## BF3 adsorbed on fluorinated β-Ga2O3(010), with 2.9 terminal F and 8.7 bridging F per nm², coverage 0.73 per nm², intact
r2SCAN+rVV10 results
remark: the surface is metastable, as it has a lower form
shortest F-Ga bond length between adsorbate and surface: 1.98 angstrom
shortest B-F bond length between adsorbate and surface: 1.54 angstrom
maximum adsorption-induced B–F bond length change: 0.154 angstrom